Calculated properties

When tetragonal BaLaO2Br (I4mm) is calculated with HSE06, the calculated energy gap is 4.50 eV.